HSEsol predicts that Nb substituting for W in WMoS3Te (space group P3m1) (under -1.5% of biaxial strain in the (0001) plane (on the ordered crystal's own axes), 1 in 4) (remark: doubtful) has a cell spin magnetic moment of 0.500 μ_B and a max. atomic spin moment ms of 0.087 μ_B.

GGA-PBE gives the point defect Ta_Sn in Ba₂SnTiO₆ (space group Fm-3m) (substitution level 1/4) (remark: doubtful) a cell spin magnetic moment of 0.185 μ_B and a max. atomic spin moment ms of 0.043 μ_B.